{"compound": "amorphous Ga-Zn mixed oxide with a molar Ga-to-Zn ratio of 2:1", "system": "Zn atom (bonded to 4 O at 1.86 to 2.14 Å), sample 7, generated by quenching, no defect introduced", "method": "LAK on r2SCAN geometries", "remark": "such values missed their lab check; a learned potential made the glass", "quadrupole coupling C_Q of ⁶⁷Zn [MHz]": -26.7}